Relaxed structures from a DFT study of interstitial B at the coincidence interface of B20 CoSi(001) with O-terminated α-quartz SiO2(0001)

They can include metastable forms and reference structures, such as a clean host or a free molecule. Learned potentials proposed many of the starting structures, and made any amorphous part.

A slab (Co81O84Si116, net moment 17.5 μB), relaxed in r2SCAN with the first 53 atoms held:
281
Lattice="8.7644 0 0 -4.3822 17.5288 0 0 0 35.24" pbc="T T F"
Si 1.779 1.91 15.223
Si 1.935 6.838 15.227
Si 5.923 9.866 15.174
Si 1.665 12.05 15.224
Si -2.712 14.77 15.237
Si 5.79 0.029 15.268
Si 5.902 5.007 15.296
O 5.599 11.293 15.894
O 2.257 5.487 15.989
O 2.32 0.68 16.086
O -2.026 13.551 16.119
O 5.605 1.396 16.151
O 0.958 2.953 16.174
O -3.425 15.816 16.23
O 1.158 16.252 16.186
O 5.63 6.295 16.271
O 6.083 8.739 16.335
O 1.351 13.187 16.349
O 1.503 8 16.36
O 1.635 10.843 16.373
O 6.093 3.86 16.478
Si -2.283 12.115 17.011
Si 5.41 2.585 17.376
Si 5.689 7.503 17.513
Co 2.191 9.478 17.699
Si 1.246 11.928 17.727
Si 1.324 3.064 17.773
Si 1.353 16.142 17.834
Si -3.097 16.15 17.826
Co 2.169 0.791 17.932
Co 6.529 5.221 17.875
Co 2.159 5.287 17.875
Si 1.224 7.343 17.906
Co -2.199 9.685 18.043
Co 2.145 14.01 18.05
Co 6.538 0.801 18.093
Co -2.212 14.024 18.121
Si -0.047 0.686 18.599
Si -0.047 5.081 18.567
Si -0.059 9.455 18.641
Si 4.325 13.792 18.649
Co 3.506 2.916 18.703
Si 4.292 5.077 18.677
Si 4.324 9.534 18.676
Co -0.844 11.763 18.687
Si 4.316 0.619 18.761
Co 7.871 2.94 18.836
Co -0.959 7.318 18.767
Co 3.523 7.393 18.766
Si -0.055 13.936 18.759
Co 3.342 11.687 18.855
Co -0.933 16.084 18.909
Co 3.48 16.097 18.883
O 3.842 3.488 6.538
O -0.762 5.771 6.506
O 3.691 8.129 6.613
O -0.45 11.114 6.558
O -0.421 16.076 6.576
O 7.138 1.265 6.732
O 3.516 12.851 6.784
O 6.395 2.262 7.752
O 1.086 4.45 7.754
O 1.147 9.534 7.791
O 1.084 14.443 7.925
O 2.405 15.056 7.937
O 2.387 5.029 8.034
Si -0.184 5.534 7.995
Si 3.53 3.786 8.101
Si 3.531 8.801 8.073
O 2.455 10.098 8.081
Si -0.075 10.659 8.059
Si 3.466 13.758 8.115
Si -0.101 15.624 8.088
Si 7.649 1.363 8.268
O 4.852 14.472 8.536
O 0.299 2 8.615
O 4.864 9.471 8.68
O 0.429 6.815 8.757
O -1.314 9.95 8.806
O -1.335 14.918 8.847
O 2.893 2.536 8.916
O 4.758 4.42 8.933
O 7.415 4.909 8.927
O 0.466 11.816 9.043
O 0.449 16.807 9.044
O 3.002 7.642 9.074
O 7.362 0.18 9.314
O 2.984 12.824 9.345
Si -2.714 14.599 9.605
Si 1.507 2.201 9.673
Si 6.143 9.566 9.652
Si 6.114 4.528 9.797
Si 1.614 7.199 9.772
Si 1.658 12.226 10.038
Si 1.663 17.111 10.05
O 6.435 8.153 10.388
O -2.513 13.223 10.434
O 1.642 0.841 10.512
O 6.427 3.108 10.525
O 1.169 3.409 10.691
O 1.102 8.457 10.651
O -3.091 15.756 10.666
O 1.901 5.973 10.783
O 5.815 10.656 10.807
O 2.12 15.773 10.826
O 2.119 10.934 10.895
O 5.867 5.642 10.951
O 5.529 0.69 11.114
O 1.071 13.339 11.066
Si -2.838 12.092 11.52
Si -2.985 17.125 11.495
Si 1.471 4.677 11.627
Si 6.082 7.117 11.562
Si 1.504 9.651 11.635
Si 5.977 2.115 11.723
Si 1.544 14.668 11.846
O 4.728 7.603 12.307
O 4.549 12.433 12.307
O 0.1 4.945 12.448
O 0.125 10.055 12.367
O 4.406 17.284 12.362
O 4.729 2.75 12.513
O -1.696 17.084 12.466
O -1.661 12.013 12.648
O 0.27 15.274 12.616
O 7.235 1.897 12.723
O 2.689 4.417 12.651
O -1.49 7.054 12.673
O 2.613 9.19 12.709
O 2.717 14.292 12.897
Si 8.18 0.798 13.449
Si 3.837 8.404 13.372
Si -0.639 11.014 13.387
Si -0.651 16.327 13.415
Si 3.778 3.597 13.491
Si -0.54 6.011 13.469
Si 3.831 13.284 13.467
O 0.698 1.522 14.086
O 0.285 17.456 14.109
O 0.655 6.792 14.222
O 4.75 9.492 14.163
O 0.442 11.906 14.204
O 4.722 4.652 14.302
O 4.942 14.137 14.267
O -1.427 10.051 14.434
O 3.053 2.634 14.541
O 3.242 7.378 14.456
O 3.068 12.245 14.478
O -1.493 15.451 14.476
O 7.267 0.055 14.585
O 7.305 5.21 14.552
Co 1.262 2.043 20.007
Si 6.482 4.247 20.001
Si 2.151 4.273 20.008
Co 1.256 6.405 20.049
Co 5.624 6.398 20.028
Si 2.137 8.653 20.025
Co 1.218 10.755 19.998
Co 5.631 2.05 20.077
Si 6.48 8.633 20.068
Co 5.617 10.809 20.124
Si -2.292 12.992 20.108
Si 2.103 13.037 20.122
Co -3.167 15.174 20.136
Si -2.284 17.414 20.12
Si 2.135 17.409 20.125
Co 1.232 15.184 20.174
Si 3.476 2.069 20.874
Si 7.894 2.059 20.894
Co 4.385 4.193 20.936
Si -0.887 6.439 20.854
Si 3.497 6.45 20.866
Si -0.921 10.834 20.863
Si 3.48 10.83 20.922
Si 3.483 15.201 20.946
Co 0.031 4.186 20.96
Co 0.007 8.589 20.958
Co 4.381 8.589 20.977
Co -0.002 12.947 21.014
Si -0.919 15.205 20.987
Co 4.374 17.34 21.038
Co 0.012 17.352 21.03
Co 4.351 12.954 21.052
Co 2.189 5.116 22.194
Co 6.582 5.11 22.17
Co -2.215 9.504 22.228
Co 2.173 9.515 22.213
Co 2.172 0.743 22.261
Co 6.593 0.756 22.26
Si 1.324 2.869 22.279
Si 5.697 2.889 22.275
Si 1.311 7.25 22.254
Si 5.702 7.256 22.262
Si 1.28 11.631 22.317
Co -2.244 13.88 22.294
Co 2.178 13.89 22.295
Si 5.679 11.645 22.353
Si -3.085 16.023 22.372
Si 1.277 16.035 22.362
Si 4.294 0.706 23.137
Co 3.465 2.941 23.127
Si -0.062 5.079 23.071
Si 4.332 5.076 23.066
Co -0.937 7.323 23.121
Co 3.453 7.308 23.107
Si -0.086 9.461 23.089
Si 4.323 9.46 23.127
Si -0.057 0.686 23.177
Co 7.822 2.932 23.162
Co -0.957 11.693 23.193
Co 3.394 11.705 23.207
Si -0.13 13.823 23.179
Si 4.309 13.827 23.215
Co -0.963 16.086 23.242
Co 3.406 16.087 23.216
Co 1.253 2.024 24.445
Co 5.65 2.012 24.388
Si 2.137 4.236 24.428
Co 1.246 6.378 24.375
Co 5.652 6.381 24.384
Co 1.268 10.707 24.429
Co 1.21 15.122 24.444
Si 6.547 4.252 24.501
Si 2.139 8.574 24.452
Si 6.519 8.622 24.51
Co 5.622 10.775 24.494
Co -3.167 15.173 24.549
Si 2.064 12.937 24.615
Si -2.28 13.031 24.621
Si -2.266 17.431 24.569
Si 2.147 17.4 24.629
Si 3.544 2.15 25.305
Co 0.012 4.233 25.312
Co 4.427 4.232 25.308
Si -0.854 6.45 25.28
Si 3.535 6.447 25.267
Co 4.384 8.537 25.313
Co 0.007 8.59 25.313
Si -0.831 10.798 25.306
Si 3.344 15.189 25.304
Si 7.955 2.046 25.389
Si 3.46 10.791 25.356
Co -0.122 13.015 25.44
Si -0.891 15.255 25.415
Co 4.36 17.342 25.436
Co 0.009 17.426 25.358
Co 4.355 12.996 25.522
Co 2.18 5.161 26.462
Co 2.288 0.916 26.621
Co 6.494 0.939 26.639
Co 6.587 5.185 26.578
Co 2.201 9.362 26.573
Co -2.164 9.501 26.635
Co 2.174 13.705 26.75
Si 1.287 2.96 26.838
Si 1.271 7.23 26.817
Si 5.539 11.488 26.838
Co 1.592 16.156 26.821
Si 5.658 3.028 26.938
Si 5.669 7.292 26.867
Co -2.286 13.97 26.864
Si -2.867 16.344 26.892
Co 1.086 11.482 26.961
Co 4.04 15.334 27.347
Co -0.906 7.32 27.435
Si 4.377 0.903 27.522
Co 7.87 3.046 27.47
Co 3.445 3.141 27.518
Si 4.463 5.177 27.455
Co 3.445 7.209 27.464
Si 4.345 9.31 27.548
Si -1.027 11.993 27.55
Si 0.115 14.159 27.53
Co -0.745 16.257 27.502
Si -0.001 5.161 27.576
Si 0.003 9.388 27.563
Co 3.421 11.386 27.56
Si 4.251 13.317 28.008
Si 2.478 5.373 28.746
Si 2.223 15.024 28.749
Si 1.975 10.178 28.796

A slab (Co81O84Si116, net moment 18.6 μB), relaxed in r2SCAN with the first 53 atoms held:
281
Lattice="8.7644 0 0 -4.3822 17.5288 0 0 0 35.24" pbc="T T F"
Si 1.779 1.91 15.223
Si 1.935 6.838 15.227
Si 5.923 9.866 15.174
Si 1.665 12.05 15.224
Si -2.712 14.77 15.237
Si 5.79 0.029 15.268
Si 5.902 5.007 15.296
O 5.599 11.293 15.894
O 2.257 5.487 15.989
O 2.32 0.68 16.086
O -2.026 13.551 16.119
O 5.605 1.396 16.151
O 0.958 2.953 16.174
O -3.425 15.816 16.23
O 1.158 16.252 16.186
O 5.63 6.295 16.271
O 6.083 8.739 16.335
O 1.351 13.187 16.349
O 1.503 8 16.36
O 1.635 10.843 16.373
O 6.093 3.86 16.478
Si -2.283 12.115 17.011
Si 5.41 2.585 17.376
Si 5.689 7.503 17.513
Co 2.191 9.478 17.699
Si 1.246 11.928 17.727
Si 1.324 3.064 17.773
Si 1.353 16.142 17.834
Si -3.097 16.15 17.826
Co 2.169 0.791 17.932
Co 6.529 5.221 17.875
Co 2.159 5.287 17.875
Si 1.224 7.343 17.906
Co -2.199 9.685 18.043
Co 2.145 14.01 18.05
Co 6.538 0.801 18.093
Co -2.212 14.024 18.121
Si -0.047 0.686 18.599
Si -0.047 5.081 18.567
Si -0.059 9.455 18.641
Si 4.325 13.792 18.649
Co 3.506 2.916 18.703
Si 4.292 5.077 18.677
Si 4.324 9.534 18.676
Co -0.844 11.763 18.687
Si 4.316 0.619 18.761
Co 7.871 2.94 18.836
Co -0.959 7.318 18.767
Co 3.523 7.393 18.766
Si -0.055 13.936 18.759
Co 3.342 11.687 18.855
Co -0.933 16.084 18.909
Co 3.48 16.097 18.883
O 3.842 3.481 6.537
O -0.76 5.765 6.5
O 3.688 8.12 6.609
O -0.45 11.107 6.552
O -0.422 16.068 6.57
O 7.142 1.255 6.727
O 3.513 12.844 6.781
O 6.399 2.257 7.744
O 1.09 4.446 7.745
O 1.15 9.53 7.784
O 1.087 14.438 7.92
O 2.408 15.052 7.931
O 2.388 5.023 8.039
Si -0.183 5.527 7.989
Si 3.531 3.778 8.1
Si 3.531 8.794 8.069
O 2.457 10.092 8.079
Si -0.073 10.654 8.053
Si 3.467 13.753 8.111
Si -0.099 15.618 8.082
Si 7.651 1.357 8.263
O 4.856 14.464 8.528
O 0.301 1.993 8.61
O 4.867 9.463 8.672
O 0.429 6.808 8.753
O -1.312 9.946 8.801
O -1.331 14.91 8.843
O 2.895 2.527 8.913
O 4.759 4.414 8.932
O 7.416 4.901 8.919
O 0.468 11.814 9.035
O 0.448 16.804 9.036
O 3.002 7.636 9.072
O 7.36 0.177 9.312
O 2.984 12.823 9.344
Si 6.144 9.561 9.645
Si -2.712 14.596 9.6
Si 1.507 2.2 9.67
Si 6.117 4.522 9.792
Si 1.612 7.2 9.769
Si 1.655 12.227 10.033
Si 1.66 17.11 10.045
O 6.434 8.151 10.385
O -2.514 13.225 10.437
O 1.637 0.849 10.523
O 6.43 3.104 10.523
O 1.099 8.465 10.635
O 1.168 3.419 10.675
O -3.091 15.761 10.651
O 1.895 5.983 10.792
O 5.814 10.655 10.797
O 2.117 15.773 10.824
O 5.873 5.638 10.945
O 2.113 10.939 10.897
O 5.524 0.689 11.108
O 1.064 13.343 11.056
Si -2.833 12.086 11.517
Si -2.982 17.121 11.493
Si 1.475 4.675 11.624
Si 6.091 7.11 11.558
Si 1.509 9.647 11.629
Si 5.982 2.109 11.72
Si 1.546 14.665 11.842
O 4.743 7.588 12.318
O 4.559 12.421 12.314
O 0.137 10.04 12.381
O 4.415 17.268 12.371
O 4.742 2.744 12.522
O 0.11 4.93 12.459
O -1.685 17.073 12.455
O 2.702 4.409 12.636
O -1.649 12.003 12.636
O 0.28 15.267 12.628
O 7.245 1.885 12.711
O -1.474 7.047 12.66
O 2.63 9.179 12.686
O 2.726 14.283 12.883
Si 8.184 0.789 13.448
Si 3.844 8.398 13.37
Si -0.634 11.008 13.387
Si -0.647 16.323 13.415
Si 3.783 3.594 13.489
Si -0.534 6.005 13.468
Si 3.836 13.278 13.466
O 0.7 1.519 14.086
O 0.284 17.456 14.109
O 0.656 6.79 14.223
O 4.751 9.491 14.162
O 0.442 11.906 14.205
O 4.72 4.652 14.304
O 4.942 14.136 14.266
O -1.427 10.051 14.434
O 3.052 2.635 14.539
O 3.24 7.38 14.455
O 3.068 12.245 14.477
O -1.495 15.453 14.475
O 7.267 0.054 14.585
O 7.303 5.21 14.55
Co 1.256 2.044 20.011
Si 6.48 4.249 20.009
Si 2.15 4.276 20.014
Co 5.619 6.393 20.039
Si 2.136 8.649 20.028
Co 1.22 10.751 19.994
Co 5.628 2.054 20.083
Co 1.252 6.404 20.057
Si 6.477 8.626 20.07
Co 5.617 10.804 20.116
Si -2.288 12.989 20.098
Si 2.106 13.04 20.117
Co -3.17 15.175 20.128
Si -2.281 17.415 20.116
Si 2.133 17.413 20.125
Co 1.239 15.189 20.168
Si 3.478 2.071 20.877
Si 7.883 2.067 20.899
Si -0.892 6.439 20.863
Si 3.494 6.451 20.877
Si -0.921 10.828 20.854
Si 3.481 10.826 20.917
Co 0.025 4.191 20.97
Co 4.381 4.194 20.954
Co 0.009 8.581 20.962
Co 4.379 8.583 20.983
Co -0.002 12.947 20.998
Co 4.361 12.957 21.037
Si -0.912 15.205 20.976
Si 3.484 15.21 20.955
Co 0.016 17.352 21.034
Co 4.376 17.352 21.026
Co 2.165 0.758 22.246
Co 2.185 5.119 22.209
Co 6.574 5.117 22.187
Co -2.212 9.495 22.226
Co 2.174 9.515 22.219
Co 6.578 0.762 22.267
Si 1.319 2.879 22.284
Si 5.684 2.889 22.294
Si 1.309 7.249 22.276
Si 5.697 7.255 22.283
Si 1.289 11.637 22.299
Si 5.676 11.637 22.33
Co -2.238 13.881 22.269
Co 2.182 13.881 22.279
Si -3.092 16.027 22.358
Si 1.288 16.025 22.373
Si 4.283 0.708 23.141
Co 3.451 2.941 23.148
Si -0.064 5.085 23.092
Si 4.322 5.078 23.094
Co -0.939 7.325 23.146
Co 3.448 7.312 23.134
Si -0.078 9.455 23.09
Si 4.318 9.454 23.131
Co -0.951 11.68 23.143
Si -0.062 0.696 23.155
Co 7.807 2.948 23.165
Co 3.396 11.701 23.181
Si -0.1 13.83 23.154
Si 4.303 13.849 23.18
Co -0.958 16.068 23.2
Co 3.418 16.099 23.22
Co 1.241 2.023 24.443
Co 5.646 2.008 24.427
Co 1.247 6.382 24.411
Co 5.643 6.388 24.417
Co 1.276 10.735 24.416
Si 2.135 4.239 24.463
Si 6.53 4.263 24.525
Si 2.144 8.595 24.482
Si 6.521 8.624 24.546
Co 5.626 10.759 24.463
Si -2.265 13.01 24.537
Co 1.25 15.111 24.467
Co -3.145 15.17 24.512
Si -2.257 17.409 24.537
Si 2.111 12.969 24.628
Si 2.114 17.367 24.618
Si -0.834 10.783 25.245
Si 3.497 2.109 25.332
Si 7.895 2.083 25.342
Co 0.011 4.232 25.341
Co 4.406 4.223 25.336
Si -0.862 6.459 25.314
Si 3.533 6.463 25.306
Co 0.012 8.607 25.33
Si 3.471 10.828 25.349
Co -0.094 12.959 25.347
Co -0.057 17.431 25.328
Co 4.388 8.579 25.357
Co 4.372 12.974 25.373
Si -0.876 15.221 25.354
Si 3.466 15.231 25.404
Co 4.389 17.379 25.393
Co 2.181 5.159 26.519
Co 2.17 0.805 26.646
Co 6.572 5.182 26.612
Co 2.199 9.454 26.592
Co 6.561 0.841 26.658
Co -2.145 9.599 26.669
Co -2.17 13.84 26.719
Co 2.247 13.86 26.734
Si 1.275 7.261 26.843
Si 5.532 11.604 26.801
Co 1.292 16.118 26.833
Si 1.271 2.918 26.873
Si 5.666 2.969 26.927
Si 5.669 7.323 26.904
Si -3.065 16.062 26.88
Co 1.143 11.64 26.997
Si 0.106 14.043 27.436
Si -0.057 0.813 27.542
Si 4.339 0.816 27.476
Co 7.867 3.018 27.467
Co 3.447 3.063 27.498
Si 4.424 5.168 27.487
Co 3.444 7.281 27.474
Co -0.901 7.359 27.452
Co 3.441 11.661 27.504
Si -1.032 11.877 27.482
Co 3.571 16.125 27.529
Co -0.896 16.151 27.49
Si -0.027 5.16 27.585
Si 0.046 9.439 27.588
Si 4.322 9.453 27.564
Si 4.391 13.868 27.561
Si 2.443 5.584 28.796
Si 2.057 10.341 28.791

A slab (Co81O84Si116, net moment 18.1 μB), relaxed in r2SCAN with the first 53 atoms held:
281
Lattice="8.7644 0 0 -4.3822 17.5288 0 0 0 35.24" pbc="T T F"
Si 1.779 1.91 15.223
Si 1.935 6.838 15.227
Si 5.923 9.866 15.174
Si 1.665 12.05 15.224
Si -2.712 14.77 15.237
Si 5.79 0.029 15.268
Si 5.902 5.007 15.296
O 5.599 11.293 15.894
O 2.257 5.487 15.989
O 2.32 0.68 16.086
O -2.026 13.551 16.119
O 5.605 1.396 16.151
O 0.958 2.953 16.174
O -3.425 15.816 16.23
O 1.158 16.252 16.186
O 5.63 6.295 16.271
O 6.083 8.739 16.335
O 1.351 13.187 16.349
O 1.503 8 16.36
O 1.635 10.843 16.373
O 6.093 3.86 16.478
Si -2.283 12.115 17.011
Si 5.41 2.585 17.376
Si 5.689 7.503 17.513
Co 2.191 9.478 17.699
Si 1.246 11.928 17.727
Si 1.324 3.064 17.773
Si 1.353 16.142 17.834
Si -3.097 16.15 17.826
Co 2.169 0.791 17.932
Co 6.529 5.221 17.875
Co 2.159 5.287 17.875
Si 1.224 7.343 17.906
Co -2.199 9.685 18.043
Co 2.145 14.01 18.05
Co 6.538 0.801 18.093
Co -2.212 14.024 18.121
Si -0.047 0.686 18.599
Si -0.047 5.081 18.567
Si -0.059 9.455 18.641
Si 4.325 13.792 18.649
Co 3.506 2.916 18.703
Si 4.292 5.077 18.677
Si 4.324 9.534 18.676
Co -0.844 11.763 18.687
Si 4.316 0.619 18.761
Co 7.871 2.94 18.836
Co -0.959 7.318 18.767
Co 3.523 7.393 18.766
Si -0.055 13.936 18.759
Co 3.342 11.687 18.855
Co -0.933 16.084 18.909
Co 3.48 16.097 18.883
O 3.845 3.489 6.538
O -0.761 5.771 6.505
O 3.689 8.126 6.611
O -0.449 11.113 6.557
O -0.419 16.076 6.575
O 7.139 1.267 6.731
O 3.517 12.852 6.783
O 6.395 2.264 7.752
O 1.088 4.45 7.75
O 1.149 9.533 7.79
O 1.084 14.442 7.925
O 2.405 15.056 7.936
O 2.388 5.028 8.036
Si -0.183 5.533 7.993
Si 3.532 3.785 8.101
Si 3.531 8.799 8.071
O 2.456 10.097 8.079
Si -0.074 10.658 8.057
Si 3.466 13.758 8.115
Si -0.1 15.624 8.087
Si 7.649 1.363 8.268
O 4.852 14.472 8.535
O 0.299 2.001 8.615
O 4.866 9.468 8.675
O 0.431 6.814 8.756
O -1.313 9.95 8.805
O -1.335 14.918 8.845
O 2.893 2.534 8.913
O 4.759 4.418 8.935
O 7.416 4.908 8.924
O 0.468 11.816 9.041
O 0.448 16.807 9.044
O 3.004 7.641 9.073
O 7.362 0.18 9.312
O 2.984 12.824 9.345
Si 6.143 9.566 9.649
Si -2.714 14.6 9.605
Si 1.508 2.202 9.672
Si 6.116 4.527 9.796
Si 1.615 7.2 9.771
Si 1.658 12.228 10.037
Si 1.663 17.112 10.049
O 6.434 8.155 10.388
O -2.513 13.226 10.436
O 1.642 0.844 10.514
O 6.431 3.109 10.527
O 1.103 8.46 10.646
O 1.171 3.413 10.687
O -3.091 15.758 10.664
O 1.901 5.977 10.786
O 5.812 10.658 10.802
O 2.121 15.775 10.827
O 5.869 5.643 10.949
O 2.117 10.938 10.897
O 5.53 0.692 11.113
O 1.069 13.342 11.062
Si -2.837 12.091 11.519
Si -2.985 17.126 11.494
Si 1.472 4.678 11.627
Si 6.085 7.117 11.561
Si 1.506 9.651 11.634
Si 5.978 2.116 11.723
Si 1.544 14.668 11.844
O 4.732 7.599 12.31
O 4.551 12.431 12.309
O 0.101 4.943 12.449
O 0.128 10.05 12.371
O 4.407 17.283 12.363
O 4.73 2.751 12.512
O -1.695 17.083 12.465
O -1.657 12.009 12.643
O 0.271 15.274 12.617
O 7.235 1.897 12.723
O 2.69 4.417 12.651
O -1.486 7.054 12.67
O 2.618 9.188 12.703
O 2.718 14.29 12.894
Si 8.18 0.797 13.449
Si 3.839 8.403 13.372
Si -0.638 11.012 13.387
Si -0.65 16.327 13.415
Si 3.779 3.597 13.491
Si -0.539 6.011 13.468
Si 3.832 13.283 13.467
O 0.698 1.522 14.086
O 0.285 17.456 14.109
O 0.655 6.791 14.222
O 4.75 9.492 14.162
O 0.442 11.906 14.204
O 4.721 4.652 14.303
O 4.941 14.138 14.266
O -1.427 10.051 14.434
O 3.053 2.633 14.54
O 3.241 7.379 14.456
O 3.068 12.245 14.478
O -1.494 15.452 14.476
O 7.267 0.054 14.585
O 7.304 5.21 14.551
Co 1.258 2.049 20.013
Si 6.477 4.247 20.01
Si 2.149 4.274 20.017
Co 5.618 6.391 20.041
Si 2.135 8.648 20.028
Co 1.22 10.751 19.991
Co 5.627 2.054 20.082
Co 1.251 6.4 20.06
Si 6.473 8.623 20.068
Co 5.616 10.805 20.112
Si -2.288 12.989 20.094
Si 2.105 13.04 20.116
Co -3.169 15.175 20.125
Si -2.282 17.418 20.114
Si 2.138 17.417 20.129
Co 1.241 15.193 20.166
Si -0.922 10.826 20.849
Si 3.477 2.073 20.878
Si 7.884 2.063 20.902
Si -0.896 6.436 20.864
Si 3.493 6.449 20.881
Si 3.479 10.821 20.913
Co 0.022 4.19 20.975
Co 4.377 4.191 20.955
Co 0.005 8.578 20.957
Co 4.378 8.581 20.978
Co -0.007 12.949 20.991
Co 4.36 12.957 21.029
Si -0.909 15.207 20.972
Si 3.486 15.213 20.954
Co 0.018 17.352 21.035
Co 4.378 17.355 21.017
Co 2.171 0.755 22.248
Co 2.179 5.118 22.214
Co 6.567 5.11 22.19
Co -2.221 9.495 22.223
Co 2.168 9.513 22.218
Co 6.572 0.766 22.276
Si 1.319 2.88 22.289
Si 5.683 2.889 22.297
Si 1.305 7.247 22.276
Si 5.69 7.251 22.285
Si 1.288 11.64 22.288
Si 5.674 11.637 22.32
Co -2.238 13.885 22.261
Co 2.182 13.879 22.276
Si -3.089 16.032 22.348
Si 1.297 16.029 22.372
Si 4.288 0.712 23.141
Si -0.075 5.084 23.092
Si 4.321 5.077 23.097
Co -0.946 7.323 23.139
Co 3.449 7.303 23.144
Si 4.318 9.45 23.124
Si -0.086 9.458 23.075
Co -0.954 11.684 23.129
Si -0.097 13.832 23.143
Si -0.07 0.69 23.157
Co 3.449 2.949 23.169
Co 7.801 2.939 23.176
Co 3.396 11.7 23.172
Si 4.305 13.847 23.168
Co -0.95 16.073 23.201
Co 3.428 16.097 23.224
Co 1.247 2.003 24.432
Co 5.641 2.01 24.431
Co 1.244 6.387 24.421
Co 5.634 6.381 24.43
Si 2.144 8.619 24.449
Co 1.26 10.742 24.406
Si 6.515 4.247 24.539
Si 2.128 4.255 24.476
Si 6.503 8.623 24.534
Co 5.625 10.765 24.452
Si -2.265 13.011 24.523
Co 1.246 15.117 24.471
Co -3.135 15.171 24.496
Si -2.266 17.399 24.529
Si 2.104 12.967 24.608
Si 2.132 17.378 24.624
Si -0.857 10.794 25.23
Si 3.519 2.11 25.344
Co -0.017 4.233 25.332
Si -0.891 6.472 25.301
Si 3.534 6.455 25.326
Co -0.018 8.626 25.325
Si 3.476 10.841 25.33
Co -0.1 12.961 25.332
Si -0.877 15.212 25.346
Si 7.908 2.045 25.394
Co 4.391 4.232 25.378
Co 4.384 8.569 25.362
Co 4.373 12.969 25.361
Si 3.47 15.204 25.352
Co -0.038 17.429 25.352
Co 4.365 17.36 25.445
Co 2.235 0.757 26.611
Si 1.308 2.837 26.636
Co 2.15 5.161 26.578
Co 6.548 5.203 26.626
Si 1.328 7.342 26.602
Co 2.207 9.492 26.555
Co 6.49 0.845 26.668
Co -2.14 9.58 26.672
Co -2.166 13.829 26.72
Co 2.263 13.872 26.716
Si 5.543 11.591 26.791
Si -3.009 16.055 26.808
Co 1.317 16.108 26.791
Si 5.677 7.334 26.943
Si 5.661 2.998 26.987
Co 1.153 11.672 26.983
Si 0.125 14.032 27.429
Si 4.331 0.848 27.534
Co 3.417 3.058 27.524
Si -0.114 5.171 27.497
Si 4.336 5.187 27.543
Co 3.41 7.312 27.509
Co -0.81 7.372 27.526
Co 3.458 11.648 27.498
Si -1.023 11.874 27.48
Co -0.857 16.144 27.476
Co 3.593 16.095 27.476
Co 7.943 3.002 27.562
Si 0.057 9.495 27.564
Si 4.327 9.462 27.553
Si 4.396 13.803 27.564
Si 1.59 3.946 28.785
Si 1.646 6.419 28.787
Si 2.064 10.347 28.764
